HSE06 predicts that Mg6InGa5 (C2/m) has a density of states N(E) averaged over approximately E_F ± 0.4 eV of 0.302 states/eV per atom. PBEsol gives a N atom occupying an O lattice site in AgO8Pd6Y (Pm-3, No. 200) (1 out of 16) (remark: doubtful: the moment doesn't fit the electron count, so bands are partly filled on this k-mesh) a M_tot per cell of 0.656 Bohr magnetons and a highest spin magnetic moment among all atomic sites of 0.231 Bohr magnetons. HSE06 predicts that O5Sc2Sr2 (C2/m, No. 12) has an atomic volume of 14.8 A^3/atom. LDA predicts that the (100) surface of BeZnSn2As4 (I-42m) (8.7 Å film) has a work function Φ of 4.52 eV. r2SCAN+D3(BJ) predicts that ordered ZrW0.5Mo0.5S4 (Pmm2, No. 25) has a length of lattice vector a of 3.329 Å, a b-axis lattice constant of 12.23 Å and a c-axis length of 5.898 Å. PBEsol gives Ag2BaZn2(100) (I4/mmm, No. 139) (t_film = 9.4 Å) a work function Φ of 3.32 eV. MACE-MPA-0 (machine-learned potential) gives GaGeMn (I4/mmm, No. 139) an elastic stiffness c44 of 53.25 GPa, a polycrystalline Poisson's ratio ν (Hill average) of 0.257, a polycrystalline longitudinal sound velocity of 4.799 km s⁻¹, an aggregate shear-wave velocity V_S of 2.746 km s⁻¹ and a θ_D from elastic constants of 368.5 K. HSE06 gives a Cr atom occupying a Ge lattice site (site 2 of 2) in germanium nitride (Ge3N4) (P31c, No. 159) (1 out of 12) a calculated widest DOS gap near the Fermi level E_F of 2.764 eV, a calculated ε(lowest unoccupied) − ε(highest occupied) of 2.764 eV, a M_tot per cell of 2 Bohr magnetons and a highest spin magnetic moment among all atomic sites of 1.685 Bohr magnetons.